Simulation summary

cubic MgScRhSn in F-43m | PET-OMAD-S (machine-learned potential) (remark: without LO-TO splitting) | highest-frequency Γ mode without LO–TO splitting 257 cm⁻¹
tetragonal MnAu4 in I4/m | HSE (remark: without LO-TO splitting) | highest-frequency Γ mode without LO–TO splitting 162 cm⁻¹
hexagonal CrCoGe in P63/mmc | HISS (remark: doubtful: it relaxed to a cell whose proportions differ from the given one's by over 8%; without LO-TO splitting) | highest-frequency Γ mode without LO–TO splitting 310 cm⁻¹
monoclinic In2B3As4Sb in Cm | GGA-PBEsol (remark: without LO-TO splitting) | highest-frequency Γ mode without LO–TO splitting 608 cm⁻¹
LaGaAl in P-6m2 | LDA (remark: without LO-TO splitting) | highest-frequency Γ mode without LO–TO splitting 333 cm⁻¹
MgLaCu2Zn2 in P-3m1 | GGA-PBEsol (remark: without LO-TO splitting) | highest-frequency Γ mode without LO–TO splitting 248 cm⁻¹
orthorhombic Ru2NiAl3 in Cmmm | SevenNet-l3i5 (machine-learned potential) (remark: without LO-TO splitting) | highest-frequency Γ mode without LO–TO splitting 341 cm⁻¹
tetragonal MgIr4Zn2Ga in P4/mmm | HSE (remark: without LO-TO splitting) | highest-frequency Γ mode without LO–TO splitting 351 cm⁻¹
Ti2AgZn in I4/mmm | HSE (remark: without LO-TO splitting) | highest-frequency Γ mode without LO–TO splitting 271 cm⁻¹
monoclinic Au2SnCuIn2 in C2 | MACE-MPA-0 (machine-learned potential) (remark: without LO-TO splitting) | highest-frequency Γ mode without LO–TO splitting 170 cm⁻¹
KBe2BO3F2 in R32, -2.25% biaxial strain in the (10-10) plane, other dimensions held | r²SCAN (remark: without LO-TO splitting) | highest-frequency Γ mode without LO–TO splitting 1351 cm⁻¹
In2Al2PAs3 in P-4m2, -1% biaxial strain in the (110) plane | HSE (remark: without LO-TO splitting) | highest-frequency Γ mode without LO–TO splitting 379 cm⁻¹
tetragonal LuSi2TaO8 in I-4m2 | PET-OMAD-S (machine-learned potential) (remark: without LO-TO splitting) | highest-frequency Γ mode without LO–TO splitting 1025 cm⁻¹
monoclinic GaTeCl in P21/m | PET-OMat-S+D3(BJ) (machine-learned potential) (remark: without LO-TO splitting) | highest-frequency Γ mode without LO–TO splitting 378 cm⁻¹
orthorhombic AuSnSb2 in Cmmm, under an applied pressure of 1 GPa | HSE (remark: without LO-TO splitting) | highest-frequency Γ mode without LO–TO splitting 139 cm⁻¹
tetragonal LaCr2Si2C in P4/mmm, +1% [001] uniaxial strain | HSE (remark: without LO-TO splitting) | highest-frequency Γ mode without LO–TO splitting 506 cm⁻¹
WC-type ZrS, under biaxial strain of +1% in the (10-10) plane | LDA (remark: without LO-TO splitting) | highest-frequency Γ mode without LO–TO splitting 335 cm⁻¹
AlB2-type ZrB2 in P6/mmm, +3% shear, axes [0001] and [1-100] | PET-MAD-S 1.6 (machine-learned potential) (remark: without LO-TO splitting) | highest-frequency Γ mode without LO–TO splitting 690 cm⁻¹
monoclinic ordered ZnS0.25Te0.75 in C2/m | GGA-PBEsol (remark: without LO-TO splitting) | highest-frequency Γ mode without LO–TO splitting 193 cm⁻¹
monoclinic Mg2C3 in C2/m, +3.6% [001] uniaxial strain | r²SCAN (remark: without LO-TO splitting) | highest-frequency Γ mode without LO–TO splitting 1727 cm⁻¹
tetragonal Pt4ZnGe2 in P4/mmm | GGA-PBEsol (remark: without LO-TO splitting) | highest-frequency Γ mode without LO–TO splitting 242 cm⁻¹
rhombohedral LuBiO3 in R-3, under an applied pressure of 8 GPa | GGA-PBEsol (remark: without LO-TO splitting) | highest-frequency Γ mode without LO–TO splitting 582 cm⁻¹
monoclinic KHfO3 in C2/m | MACE-MPA-0 (machine-learned potential) (remark: without LO-TO splitting) | highest-frequency Γ mode without LO–TO splitting 978 cm⁻¹
tetragonal Y2BiO2 in I4/mmm | HISS (remark: without LO-TO splitting) | highest-frequency Γ mode without LO–TO splitting 554 cm⁻¹